Calculated properties

When Pt2NiPdGe2Si2 (space group Pm, no. 6) (+4.5% shear strain between [100] and [001]) is calculated with PBEsol, the density of states N(E) averaged over approximately EF ± 0.2 eV is 0.296 states/eV per atom, the E(ε) − E(0) is 9.490 meV per atom and the shear stress σs is 4.557 GPa.